First-principles data

orthorhombic Rb2HfS3 (Cmcm, No. 63) was studied in r²SCAN+rVV10, where its volume equals 30.0 A^3/atom.
trigonal LuAgSe2 (P-3m1, No. 164) was studied in r²SCAN+rVV10, where its volume equals 23.0 A^3/atom.
orthorhombic ScRhSi (Pnma, No. 62) was studied in r²SCAN+rVV10, where its volume equals 15.8 A^3/atom.
Within DFT-r2SCAN, orthorhombic NiGeSe (Pmn2_1, No. 31) is found to have a volume of 16.7 A^3/atom.
hexagonal ThBeGe (P-6m2, No. 187) was studied in DFT-r2SCAN, where its volume equals 19.6 A^3/atom.
orthorhombic CuCNO (Cmcm, No. 63) was studied in r²SCAN+rVV10, where its volume equals 12.4 A^3/atom.
trigonal HgTlBi (P3m1, No. 156) was studied in DFT-PBEsol, where its volume equals 27.7 A^3/atom.
Within DFT-PBEsol, trigonal AcAl2Si2 (P-3m1, No. 164) is found to have a volume of 22.5 A^3/atom.